{"formula": "4H-SiC", "sg": "P63mc", "case": "S on C's site next to a vacancy of C, on the hexagonal site of C and the hexagonal site of C, net spin 1 μB at charge +1 and 0 μB at charge 0", "xc": "DFT-HSE06", "remark": "such values missed their lab check", "Franck–Condon energy EFC in final charge state +1, from the ground-state geometry of initial charge state 0 [eV]": 0.51, "HR factor, q = +1, starting at the q = 0 geometry": 12, "effective phonon energy at charge +1, +1/0 configuration coordinate [meV]": 38, "Franck–Condon energy EFC in final charge state 0, from the ground-state geometry of initial charge state +1 [eV]": 0.54, "HR factor, q = 0, starting at the q = +1 geometry": 11, "effective phonon energy at charge 0, +1/0 configuration coordinate [meV]": 44}
{"formula": "hydroxyl-terminated alpha-Al2O3(0001) with 5.1 terminal and 5.1 bridging OH groups per square nanometer", "case": "O atom (bonded to H and C; accepting an H bond from O, donating an H bond to O) of intact adsorbed acetic acid, surface coverage 0.73 nm⁻²", "xc": "HSE06 ΔSCF on r²SCAN+rVV10 geometries", "remark": "not checked against measurements; a bond of the surface opens", "O 1s binding energy shift relative to O bonded to H and C in gas-phase AcOH [eV]": -0.10}